Within RPBE, the (101̄0) facet of alpha-tantalum hemicarbide (space group P3̄m1) (t_film = 13.4 Å) (remark: doubtful: it includes the strain energy of another functional's geometry) is found to have a surface energy of 3.42 J m-2.
The (100) facet of orthorhombic CdLaCsN₂ (space group Cmc2₁) (t_film = 7.4 Å) was studied in PBE+D4, where its calculated smallest direct gap equals 0.309 eV.
The (110) facet of gamma-titanium aluminide (t_film = 6.0 Å) was studied in r2SCAN, where its vacuum work function equals 4.11 eV.
Within MACE-MPA-0 (machine-learned potential), the (11-20) surface of ThPd2H2 (space group P6/mmm) (6.9 Å film) is found to have a surface energy of 1.03 J m-2.
A neutral vanadium-on-chromium antisite defect in monoclinic V₂Cr₂O₇ (space group C2/m) (periodic cell with 33 atoms) was studied in PBE, where its mean outward relaxation of the nearest neighbours around the defect equals 0.003 Å and its greatest distance moved by any host atom equals 0.059 Å.
A (110) film of SiS2 (about 14 Å thick, with Se for the outermost S) was studied in PBE, where its E_vac − E_VBM equals 6.34 eV.
tetragonal Ti₂ZrHfPb₄O₁₂ (space group I4mm) was studied in PBE (remark: doubtful: it includes the strain energy of another functional's geometry), where its ΔH_mix relative to Pb₂ZrTiO₆ (P4mm) and Pb₂HfTiO₆ (P4mm) equals 0.783 meV atom⁻¹.
Within PBEsol, a neutral oxygen self-interstitial in orthorhombic LiH₂OBr (space group Cmcm) (periodic cell with 40 atoms) is found to have a greatest distance moved by any host atom of 0.539 Å.
The (110) surface of chalcopyrite CuInSe2 (space group I-42d) (6.1 Å film) was studied in PBE (remark: doubtful: it includes the strain energy of another functional's geometry), where its surface energy equals 0.38 J m-2.
CsKAgSbCl6 (space group F-43m) was studied in PET-MAD-S 1.6+D3(BJ) (machine-learned potential), where its volume equals 29.6 Å^3/atom.
Within r2SCAN, the (101̄0) facet of trigonal AlSc₅N₆ (space group P31m) (t_film = 5.4 Å) is found to have a calculated smallest direct gap of 1.244 eV.
Within PBEsol, the (0001) facet of ilmenite-type NiMnO₃ (space group R3̄) (t_film = 18.2 Å) (remark: not the ground state; doubtful) is found to have a magnetization M of 0.99 Bohr magnetons per atom.
Within PBE, the (001) surface of RuO2 (space group P42/mnm) (6.2 Å film) (remark: doubtful: it includes the strain energy of another functional's geometry) is found to have a surface energy of 1.71 J m-2.
A two-dimensional (2D) nanosheet of rhombohedral NbSSe (space group R3m) (4 monolayers) was studied in vdW-DF (remark: doubtful), where its vacuum work function equals 5.85 eV.
A neutral vacant molybdenum site (next to 6 S) in hexagonal MoSSe (space group P6̄m2) (24-atom supercell, referenced to the pure elements) was studied in LDA (remark: doubtful: it includes the strain energy of another functional's geometry), where its ΔEf equals 7.03 eV.
Within LDA, arsenic at a substitutional site in lonsdaleite-type tin (6.25% As doping) is found to have a N(E) within ~0.4 eV of EF of 0.218 states/eV per atom.
Within GLLB-SC, the (10-10) surface of CdS (space group P63/mmc) (13.2 Å film) is found to have a calculated smallest direct gap of 1.409 eV. When bulk CdS (wurtzite, P63mc) is measured, the band gap is 2.5 eV (bulk).
Ta2WMo2 (space group Cm) was studied in PBE, where its formation energy equals -0.09 eV atom⁻¹.
Within HSEsol, the (112̄0) facet of trigonal HgCdSSe (space group P3m1) (t_film = 6.5 Å) is found to have an electron affinity χ of 4.18 eV.
The (110) surface of Cs3CoF6 (space group Fm-3m) (6.8 Å film) was studied in PBE (remark: not the ground state), where its largest local spin magnetic moment μ_spin equals 2.949 μB.
Gallium-site indium in CuAu-ordered Ga₂SbAs (1/16 substitution) was studied in PBEsol+D3(BJ) (remark: doubtful: it includes the strain energy of another functional's geometry), where its energy of substitution equals 0.30 eV.
A neutral hydrogen interstitial defect in hexagonal Mg₂PbS₃O₁₂ (space group P6₃/m) (periodic cell with 36 atoms) was studied in PW91, where its net magnetic moment of the simulation cell (spin only) equals 1 μB and its largest local spin magnetic moment μ_spin equals 0.748 μB.
A (111) film of PtSn2 (about 11 Å thick, with Ru for the outermost Sn) was studied in PBEsol, where its mean nearest-neighbour distance equals 2.691 Å, its thickness d from the bottommost to the topmost atom equals 7.391 Å and its substituent–host NN distance in the slab equals 2.637 Å.
Phosphorus-site selenium in tetragonal Fe₂Li₂PAs (space group P4mm) (1/4 substitution) was studied in MACE-MPA-0 (machine-learned potential), where its energy of substitution equals 0.23 eV.